At the HISS level, a near-interface Ge dangling bond with three Ge back-bonds at GeO2/Ge(001) (1.5 Å into the Ge from interface 2, total charge +1, reaction: Ge-H + H on an anion → bare Ge + H2) (remark: one path at one site in one model; the end is hardly a minimum; not checked against measurements) shows a FS energy vs. bare neutral DB, H2(g) and a hole at the Ge VB edge of 0.40 eV.